Calculated properties

| compound | symmetry | functional | remark | electron band mass [mₑ] |
|---|---|---|---|---|
| Cs₃MoO₃Cl₃ | R3, no. 146 | AM05 | doubtful | 4.81 |